First-principles data

Calculations on a 2-atom Ir cluster on Si(100)-(2×1), with one Cl on each dimer atom (lowest form found, including any reaction with the surface) with PBEsol (remark: the same calculation in r2SCAN+rVV10 missed its lab check; an atom lies within the surface; may include a change of the surface itself; includes the cost of raising sunken adatoms to the surface; it reacts with the surface, and a lower structure may well be missing) yield a cluster binding energy per atom vs. separated adatoms on the surface (positive = bound) of 0.06 eV.
Calculations on a 5-atom Ag cluster on TiN(111) terminated by a complete O layer at the positions of the next N layer (lowest-energy isomer identified, without surface reaction) with r2SCAN+rVV10 (remark: this method missed its lab check; an idealized termination) yield a cluster binding energy per atom vs. separated adatoms on the surface (positive = bound) of 0.64 eV, a binding energy of one atom to the rest of the adsorbed cluster, relative to an isolated adatom (positive if bound) of 0.63 eV, a formation energy per atom relative to the bulk metal of 1.25 eV, an energy released per atom on forming the adsorbed cluster from free gas-phase atoms (positive if exothermic) of 1.92 eV and an E_frag (3 + 2 atoms, fragments adsorbed) of 1.17 eV.
Calculations on Au_3/hydroxylated α-Al2O3(0001) with 15.3 μ-OH per nm² (lowest-energy isomer identified, without surface reaction) with rev-vdW-DF2 (remark: the same calculation in r2SCAN+rVV10 missed its lab check) yield a cluster binding energy per atom vs. separated adatoms on the surface (positive = bound) of 0.98 eV, a binding energy of one atom to the rest of the adsorbed cluster, relative to an isolated adatom (positive if bound) of 0.71 eV, a formation energy per atom relative to the bulk metal of 1.58 eV and an energy released per atom on forming the adsorbed cluster from free gas-phase atoms (positive if exothermic) of 1.79 eV.
With rev-vdW-DF2, we obtain for platinum cluster (n = 6) on a graphene support (lowest-energy isomer identified, without surface reaction) (remark: the same calculation in r2SCAN+rVV10 missed its lab check) a cluster binding energy per atom vs. separated adatoms on the surface (positive = bound) of 1.83 eV, a binding energy of one atom to the rest of the adsorbed cluster, relative to an isolated adatom (positive if bound) of 2.71 eV, a formation energy per atom relative to the bulk metal of 2.21 eV, an E_frag (4 + 2 atoms, fragments adsorbed) of 3.91 eV and an E_frag (3 + 3 atoms, fragments adsorbed) of 3.40 eV.
Calculations on a 6-atom Bi cluster on monolayer MoS2 (lowest form found, unreacted with the surface) with r2SCAN+rVV10 (remark: this method missed its lab check) yield a cluster binding energy per atom vs. separated adatoms on the surface (positive = bound) of 1.78 eV, an energy released per atom on forming the adsorbed cluster from free gas-phase atoms (positive if exothermic) of 2.10 eV, an E_frag (4 + 2 atoms, fragments adsorbed) of 1.39 eV and an E_frag (3 + 3 atoms, fragments adsorbed) of 2.48 eV.
With rev-vdW-DF2, we obtain for a 2-atom Ir cluster on chlorinated monoclinic HfO2(-111), with 2.3 terminal Cl and 6.9 bridging Cl per nm² (lowest-energy configuration found, surface reaction allowed) (remark: the same calculation in r2SCAN+rVV10 missed its lab check; may include a change of the surface itself; it reacts with the surface, and a lower structure may well be missing) a cluster binding energy per atom vs. separated adatoms on the surface (positive = bound) of 0.63 eV, a formation energy per atom relative to the bulk metal of 2.76 eV and an energy released per atom on forming the adsorbed cluster from free gas-phase atoms (positive if exothermic) of 4.94 eV.
Calculations on Ru6/Mo(110) (lowest-energy isomer identified, without surface reaction) with RPBE (remark: the same calculation in r2SCAN+rVV10 missed its lab check) yield a cluster binding energy per atom vs. separated adatoms on the surface (positive = bound) of 0.04 eV, a binding energy of one atom to the rest of the adsorbed cluster, relative to an isolated adatom (positive if bound) of -0.02 eV, a formation energy per atom relative to the bulk metal of 0.17 eV, an energy released per atom on forming the adsorbed cluster from free gas-phase atoms (positive if exothermic) of 5.81 eV, an E_frag (4 + 2 atoms, fragments adsorbed) of 0.11 eV and an E_frag (3 + 3 atoms, fragments adsorbed) of 0.10 eV.
With RPBE, we obtain for a 4-atom Co cluster on bare TaC(100) (lowest form found, unreacted with the surface) (remark: the same calculation in r2SCAN+rVV10 missed its lab check) a cluster binding energy per atom vs. separated adatoms on the surface (positive = bound) of 0.83 eV, a binding energy of one atom to the rest of the adsorbed cluster, relative to an isolated adatom (positive if bound) of 1.26 eV, a formation energy per atom relative to the bulk metal of 0.86 eV, an energy released per atom on forming the adsorbed cluster from free gas-phase atoms (positive if exothermic) of 3.49 eV and an E_frag (2 + 2 atoms, fragments adsorbed) of 1.00 eV.
With r2SCAN+rVV10, we obtain for Au3/W(110) (lowest-energy isomer identified, without surface reaction) (remark: this method missed its lab check) a cluster binding energy per atom vs. separated adatoms on the surface (positive = bound) of 0.03 eV, a binding energy of one atom to the rest of the adsorbed cluster, relative to an isolated adatom (positive if bound) of 0.03 eV, a formation energy per atom relative to the bulk metal of -0.42 eV and an energy released per atom on forming the adsorbed cluster from free gas-phase atoms (positive if exothermic) of 4.24 eV.
Calculations on monolayer WS2 with an adsorbed Ru_2 cluster (lowest-energy isomer identified, without surface reaction) with r2SCAN+rVV10 (remark: this method missed its lab check; rests on an intact structure that is metastable against reacting with the surface) yield a cluster binding energy per atom vs. separated adatoms on the surface (positive = bound) of 0.37 eV, a binding energy of one atom to the rest of the adsorbed cluster, relative to an isolated adatom (positive if bound) of 0.73 eV, a formation energy per atom relative to the bulk metal of 3.78 eV and an energy released per atom on forming the adsorbed cluster from free gas-phase atoms (positive if exothermic) of 2.89 eV.
Calculations on tungsten cluster (n = 5) on a bare TaN(100) substrate in the distorted cubic phase (lowest-energy isomer identified, without surface reaction) with r2SCAN+rVV10 (remark: this method missed its lab check; rests on an intact structure that is metastable against reacting with the surface; the slab's magnetism may be an artefact; a soft, vacancy-free slab, unlike the real crystal) yield a cluster binding energy per atom vs. separated adatoms on the surface (positive = bound) of 1.93 eV, a formation energy per atom relative to the bulk metal of 2.22 eV, an energy released per atom on forming the adsorbed cluster from free gas-phase atoms (positive if exothermic) of 6.14 eV and an E_frag (3 + 2 atoms, fragments adsorbed) of 3.68 eV.
Calculations on a 2-atom Mo cluster on bare NiAl(110) (lowest form found, unreacted with the surface) with r2SCAN+rVV10 (remark: this method missed its lab check) yield a cluster binding energy per atom vs. separated adatoms on the surface (positive = bound) of 0.89 eV, a binding energy of one atom to the rest of the adsorbed cluster, relative to an isolated adatom (positive if bound) of 1.77 eV, a formation energy per atom relative to the bulk metal of 2.27 eV and an energy released per atom on forming the adsorbed cluster from free gas-phase atoms (positive if exothermic) of 3.72 eV.
With r2SCAN+rVV10, we obtain for Al_n (n = 5) on O-precovered Ru(0001) (¼ ML O in hcp hollows, 2×2 periodicity) (lowest-energy isomer identified, without surface reaction) (remark: this method missed its lab check; a larger cell may hold a lower, longer shape; rests on an intact structure that is metastable against reacting with the surface; the slab's magnetism may be an artefact) a cluster binding energy per atom vs. separated adatoms on the surface (positive = bound) of 0.16 eV, a binding energy of one atom to the rest of the adsorbed cluster, relative to an isolated adatom (positive if bound) of 0.20 eV, a formation energy per atom relative to the bulk metal of -0.52 eV, an energy released per atom on forming the adsorbed cluster from free gas-phase atoms (positive if exothermic) of 4.26 eV and an E_frag (3 + 2 atoms, fragments adsorbed) of 0.49 eV.
Calculations on Ti3/Al(111) (lowest-energy isomer identified, without surface reaction) with RPBE (remark: the same calculation in r2SCAN+rVV10 missed its lab check; its magnetic state differs between methods) yield a cluster binding energy per atom vs. separated adatoms on the surface (positive = bound) of 0.90 eV, a formation energy per atom relative to the bulk metal of 0.95 eV and an energy released per atom on forming the adsorbed cluster from free gas-phase atoms (positive if exothermic) of 3.87 eV.
With PBEsol, we obtain for a supported Pt_4 cluster on bare GaN(10-10) (lowest-energy isomer identified, without surface reaction) (remark: the same calculation in r2SCAN+rVV10 missed its lab check) a cluster binding energy per atom vs. separated adatoms on the surface (positive = bound) of 0.81 eV, a binding energy of one atom to the rest of the adsorbed cluster, relative to an isolated adatom (positive if bound) of 1.49 eV, a formation energy per atom relative to the bulk metal of 1.37 eV and an E_frag (2 + 2 atoms, fragments adsorbed) of 2.05 eV.
With PBEsol, we obtain for the Ir4 cluster on a (101)-oriented α-cristobalite SiO2 substrate with an areal density of 4.9 Si-CH3/nm² (lowest-energy isomer identified, without surface reaction) (remark: the same calculation in r2SCAN+rVV10 missed its lab check; rests on an intact structure that is metastable against reacting with the surface; a cluster reacted with the surface in this method) a cluster binding energy per atom vs. separated adatoms on the surface (positive = bound) of 3.98 eV, a formation energy per atom relative to the bulk metal of 3.85 eV, an energy released per atom on forming the adsorbed cluster from free gas-phase atoms (positive if exothermic) of 4.52 eV and an E_frag (2 + 2 atoms, fragments adsorbed) of 5.45 eV.